r2SCAN+rVV10 gives cubic lithium selenide (110) with a tetragonal pentavanadium trisilicide (110) overlayer a shortest distance across of 2.49 Å and an interface dipole of 1.33 eV.